Calculated properties

GW (G0W0 from PBE) predicts that Au$_2$S (space group Pn$\bar{3}$m) (+1% (001) biaxial strain) has a computed lowest direct band-gap energy E$_{dir}$ of 2.416 eV.